Simulation summary

formula; space group; system; functional; work function [eV]
Gd3ScO; Pm-3m; (111) surface, ending in Gd3Sc over O; r2SCAN; 3.6
yttrium ruthenium silicide YRu3Si2; #191; (10-10) surface plane, terminated by half a plane of Si over YRu; r2SCAN; 4.5
ZrTi2N4; Cmcm; (130) surface, ending in ZrN over 2 N; r2SCAN; 4.2
gadolinium palladium germanide GdPd2Ge2; #139; (001) surface plane, terminated by Ge over 2 Pd; r2SCAN; 4.5
Ho2In intermetallic; #194; (0001) surface plane, terminated by HoIn over Ho; r2SCAN; 3.6
chromium titanium telluride Cr2TiTe4; #12; (100) surface plane, terminated by Te over Cr; r²SCAN+rVV10; 5.0
Ca2Pt2Ga intermetallic; #15; (001) surface plane, terminated by Ca over 2 Pt; r2SCAN; 2.5
Li4TaO5; I4/m; (101) surface, ending in Li over O; r2SCAN; 5.2